With HSE06 on r2SCAN geometries, we obtain for a Zn atom (bonded to 4 O at 2.00 to 2.01 Å) in melt-quenched amorphous InGaZnO4 (quench rate 270 K/ps) (defect-free quenched configuration #3) (remark: such values missed their lab check; a learned potential made the glass) a ⁶⁷Zn NMR quadrupolar coupling parameter C_Q of 16.4 MHz.